DFT results

1. AsCdCs (C2/m): DFT-r2SCAN (remark: without LO-TO splitting) top zone-centre optical mode 207 cm⁻¹
2. IrCu2Al3 (Cmmm): r2SCAN+rVV10 density of states within about 0.2 eV of the Fermi energy 0.219 states/eV per atom
3. AuF6Fe (R-3), +1.6% (10-10) biaxial strain, out-of-plane dimension fixed: BLYP net magnetization 0.4 μB per atom
4. As2Ga2InP (P3m1): DFT-HSE06 calculated band gap Eg 0.8 eV
5. ordered AlP0.8As0.2 (Imm2), at 2 gigapascals: PBEsol+D3(BJ) atomic volume 20 Å^3/atom
6. Ti2HfGa5 (I4mm): DFT-PBEsol density of states within about 0.2 eV of the Fermi energy 0.544 states/eV per atom
7. CdGaInSrZn (C2): DFT-HSE06 calculated band gap Eg 0.0 eV
8. Ba2O6PbPt2Sr (Cm), under biaxial strain of +1.6% in the (010) plane: DFT-r2SCAN wavenumber of the lowest-lying optical phonon at the Brillouin zone centre (negative if imaginary) 29.27 cm⁻¹
9. Ag2Ni5 (I4/mmm): EAM (force field) G_VRH 39.75 GPa, isotropic Young's modulus in the Voigt–Reuss–Hill (VRH) scheme 106.8 GPa, elastic tensor component C11 164.6 GPa, elastic tensor component C12 62.42 GPa, elastic tensor component C13 107.0 GPa, elastic tensor component C33 143.4 GPa
10. Cd3SnTe4 (R-3m), at the lattice parameters of Pb3SnTe4: MACE-MPA-0 (machine-learned potential) (remark: without LO-TO splitting) top zone-centre optical mode 84 cm⁻¹
11. C2CsGaS6 (R-3): PET-OMat-S (machine-learned potential) wavenumber of the lowest-lying optical phonon at the Brillouin zone centre (negative if imaginary) 28.07 cm⁻¹
12. Pr2AlNiO6 (R-3): DFT-PBEsol crystal density 7.127 g/cm3, average nearest-neighbour interatomic distance 1.969 Å, a 5.409 Å, lattice constant c 12.78 Å, average bond length from Al to its 6 closest atoms 1.886 Å